First-principles data

With r²SCAN, we obtain for an O vacancy near the interface of orthorhombic Hf0.5Zr0.5O2(100) on amorphous SiO2 (0.6 Å into the amorphous SiO2 from interface 1, total charge +2, reaction: H in the O vacancy + H on a nearby anion → the vacancy + H2) (remark: one path at one site in one model; more than one step, with one saddle converged; the products have a lower arrangement; only H's modes are counted, with one too many at the saddle; not checked against measurements) a zero-point correction to the forward barrier (with hydrogen) of -0.151 eV, a zero-point correction to the forward barrier (with deuterium) of -0.107 eV, a zero-point correction to the reverse barrier (with hydrogen) of -0.009 eV, a zero-point correction to the reverse barrier (with deuterium) of -0.006 eV, a zero-point correction to the reaction energy (with hydrogen) of -0.142 eV and a zero-point correction to the reaction energy (with deuterium) of -0.100 eV. With r²SCAN, we obtain for a Si3≡Si• dangling bond near the HfSiO4/Si(001) interface (0.6 Å into the Si from interface 1, the upper (001) face of Si against HfSiO4, total charge +1, reaction: Si-H → bare Si + H in a nearby bond) (remark: one path at one site in one model; only H's modes are counted; the same calculation in HSE06 missed its lab check) a zero-point correction to the forward barrier (with hydrogen) of -0.071 eV, a zero-point correction to the forward barrier (with deuterium) of -0.050 eV, a zero-point correction to the reverse barrier (with hydrogen) of -0.063 eV, a zero-point correction to the reverse barrier (with deuterium) of -0.045 eV, a zero-point correction to the reaction energy (with hydrogen) of -0.008 eV and a zero-point correction to the reaction energy (with deuterium) of -0.005 eV. Calculations on missing N atom near the interface of a HfO2 film on GaN(0001) (0.9 Å into the GaN from interface 2, the N face, (000-1), of GaN against HfO2, total charge +2, reaction: H in the N vacancy → the vacancy + H on a nearby anion) with r²SCAN (remark: one path at one site in one model; the products have a lower arrangement; only H's modes are counted; not checked against measurements) yield a zero-point correction to the forward barrier (with hydrogen) of -0.056 eV, a zero-point correction to the forward barrier (with deuterium) of -0.040 eV, a zero-point correction to the reverse barrier (with hydrogen) of -0.186 eV, a zero-point correction to the reverse barrier (with deuterium) of -0.131 eV, a zero-point correction to the reaction energy (with hydrogen) of 0.129 eV and a zero-point correction to the reaction energy (with deuterium) of 0.092 eV. With r²SCAN, we obtain for a regular O site near the amorphous SiO2/β-Ga2O3(-201) interface (5.7 Å into the amorphous SiO2 from interface 1, total charge +1, reaction: O-H → H on another O, sought towards the channel's middle) (remark: one path at one site in one model; only H's modes are counted; not checked against measurements) a zero-point correction to the forward barrier (with hydrogen) of -0.128 eV, a zero-point correction to the forward barrier (with deuterium) of -0.091 eV, a zero-point correction to the reverse barrier (with hydrogen) of -0.134 eV, a zero-point correction to the reverse barrier (with deuterium) of -0.095 eV, a zero-point correction to the reaction energy (with hydrogen) of 0.006 eV and a zero-point correction to the reaction energy (with deuterium) of 0.004 eV. With r²SCAN, we obtain for an O vacancy near the Al2O3/4H-SiC(0001) interface (0.5 Å into the amorphous Al2O3 from interface 2, the C face, (000-1), of 4H-SiC against Al2O3, total charge +1, reaction: H in the O vacancy → the vacancy + H on a nearby anion) (remark: one path at one site in one model; the reactants have a lower arrangement; the products have a lower arrangement; only H's modes are counted; not checked against measurements) a zero-point correction to the forward barrier (with hydrogen) of -0.118 eV, a zero-point correction to the forward barrier (with deuterium) of -0.083 eV, a zero-point correction to the reverse barrier (with hydrogen) of -0.168 eV, a zero-point correction to the reverse barrier (with deuterium) of -0.119 eV, a zero-point correction to the reaction energy (with hydrogen) of 0.050 eV and a zero-point correction to the reaction energy (with deuterium) of 0.036 eV. Calculations on a Si dangling bond (backed by three Si) near the interface of HfO2 on Si(001) (0.6 Å into the Si from interface 1, the upper (001) face of Si against HfO2, total charge 0, reaction: Si-H + HF → Si-F + H2) with r²SCAN (remark: one path at one site in one model; only H's modes are counted, with one too many at the saddle; not checked against measurements) yield a zero-point correction to the forward barrier (with hydrogen) of -0.079 eV, a zero-point correction to the forward barrier (with deuterium) of -0.056 eV, a zero-point correction to the reverse barrier (with hydrogen) of 0.000 eV, a zero-point correction to the reverse barrier (with deuterium) of 0.000 eV, a zero-point correction to the reaction energy (with hydrogen) of -0.080 eV and a zero-point correction to the reaction energy (with deuterium) of -0.056 eV. With r²SCAN, we obtain for a Ge dangling bond (backed by two Ge and one O) near the interface of GeO2 on Ge(001) (0.9 Å into the Ge from interface 1, total charge 0, reaction: Ge• + NH3 → Ge-NH2 + H) (remark: one path at one site in one model; the bonds that change differ from those named; the released atom ends up bonded, not free; only H's modes are counted; not checked against measurements) a zero-point correction to the forward barrier (with hydrogen) of -0.199 eV, a zero-point correction to the forward barrier (with deuterium) of -0.141 eV, a zero-point correction to the reverse barrier (with hydrogen) of -0.065 eV, a zero-point correction to the reverse barrier (with deuterium) of -0.046 eV, a zero-point correction to the reaction energy (with hydrogen) of -0.134 eV and a zero-point correction to the reaction energy (with deuterium) of -0.095 eV. Calculations on a near-interface Ga dangling bond with three N back-bonds at Al2SiO5/GaN(0001) (0.9 Å into the GaN from interface 1, the Ga face, (0001), of GaN against Al2SiO5, total charge 0, reaction: among the atoms of Ga• + H2, a step that breaks H-H and forms Ga-H) with r²SCAN (remark: one path at one site in one model; a more direct path may be much lower; the end was held apart, and is no minimum; only H's modes are counted; not checked against measurements) yield a zero-point correction to the forward barrier (with hydrogen) of -0.162 eV, a zero-point correction to the forward barrier (with deuterium) of -0.115 eV, a zero-point correction to the reverse barrier (with hydrogen) of -0.014 eV, a zero-point correction to the reverse barrier (with deuterium) of -0.010 eV, a zero-point correction to the reaction energy (with hydrogen) of -0.148 eV and a zero-point correction to the reaction energy (with deuterium) of -0.104 eV. Calculations on Ru(acac)2(CO)2* → Ru(CH3C(O)CHC(CH2)O)(acac)(CO)2* + H* on Al-modified Ru(0001) (Al coverage 13.2 nm⁻²) (1.59 nm² cell, acac: acetylacetonate) with rev-vdW-DF2 (remark: the surface itself rearranges; the search may have missed a lower arrangement of the layer) yield a zero-point correction to the forward barrier of -0.17 eV. With r²SCAN, we obtain for an O vacancy near the interface of amorphous La2O3 on amorphous HfO2 (1.3 Å into the amorphous HfO2 from interface 1, total charge +1, reaction: H in the O vacancy → the vacancy + H on a nearby anion) (remark: one path at one site in one model; the products have a lower arrangement; only H's modes are counted; not checked against measurements) a zero-point correction to the forward barrier (with hydrogen) of -0.023 eV, a zero-point correction to the forward barrier (with deuterium) of -0.016 eV, a zero-point correction to the reverse barrier (with hydrogen) of -0.161 eV, a zero-point correction to the reverse barrier (with deuterium) of -0.114 eV, a zero-point correction to the reaction energy (with hydrogen) of 0.138 eV and a zero-point correction to the reaction energy (with deuterium) of 0.098 eV. With r²SCAN, we obtain for a single oxygen vacancy near the interface between (100)-oriented orthorhombic Hf0.5Zr0.5O2 and the amorphous Al2O3 beneath it (5.9 Å into the orthorhombic Hf0.5Zr0.5O2 from interface 1, total charge +1, reaction: H in the O vacancy → the vacancy + H on a nearby anion) (remark: one path at one site in one model; the end is hardly a minimum; only H's modes are counted, with one too many at the saddle; not checked against measurements) a zero-point correction to the forward barrier (with hydrogen) of 0.051 eV, a zero-point correction to the forward barrier (with deuterium) of 0.036 eV, a zero-point correction to the reverse barrier (with hydrogen) of -0.060 eV, a zero-point correction to the reverse barrier (with deuterium) of -0.042 eV, a zero-point correction to the reaction energy (with hydrogen) of 0.111 eV and a zero-point correction to the reaction energy (with deuterium) of 0.079 eV. Calculations on a near-interface O vacancy in polar-face SiO2/4H-SiC interface model 3 (5.6 Å into the amorphous SiO2 from interface 1, the Si face, (0001), of 4H-SiC against SiO2, total charge 0, reaction: Si-Si + H2 → Si-H + H-Si) with r²SCAN (remark: one path at one site in one model; may include a change elsewhere in the stack; only H's modes are counted; not checked against measurements) yield a zero-point correction to the forward barrier (with hydrogen) of 0.077 eV, a zero-point correction to the forward barrier (with deuterium) of 0.054 eV, a zero-point correction to the reverse barrier (with hydrogen) of -0.085 eV, a zero-point correction to the reverse barrier (with deuterium) of -0.060 eV, a zero-point correction to the reaction energy (with hydrogen) of 0.162 eV and a zero-point correction to the reaction energy (with deuterium) of 0.115 eV.